Calculated properties

compound, space group, system, method, remark, a_iso(¹¹B) [MHz], axial part b of the boron-11 hyperfine tensor (where A∥ = a + 2b) [MHz]
cubic boron nitride (BN), F-43m, "Si–vacancy defect pair (Si(B)–v(N)), charge 0, spin 1, about C3v symmetry, nucleus: B with 4 N at 1.55 to 1.57 Å, 4.22 Å from the atom with the most spin, mean of 6 alike", HSE06, in a test radical the isotropic part was over 25% off the all-electron value, 6.07, 1.02